DFT results

With DFT-r2SCAN, we obtain for MnPd4Au7 in P-1 (remark: metallic, and in good metals electrons carry most of the heat) a bulk over shear modulus of 4.21, a longitudinal sound speed of 3.66 km/s, a transverse sound speed of 1.55 km/s, a mean sound speed of 1.76 km/s, a Debye temperature of 206 K and a minimum lattice thermal conductivity of 0.58 W/(m K).
With DFT-r2SCAN, we obtain for MnCoNiSb in F-43m a magnetisation of 1.27 T and a spin polarisation at Fermi level of -52 %.